Computed values

Q: What does GGA-PBEsol give for a neutral Pd monovacancy (V_Pd) in Sn2Ag5Pd (P3m1, #156) (32-atom cell, chemical potentials of the pure elements)?
A: The formation energy is 1.10 eV.

Q: What does GGA-PBEsol give for a neutral Zn antisite on the Ga site (Zn_Ga) in Ga2Zn2Ca2Sr (R-3m, #166) (28-atom cell, chemical potentials of the pure elements)?
A: The formation energy is 0.66 eV.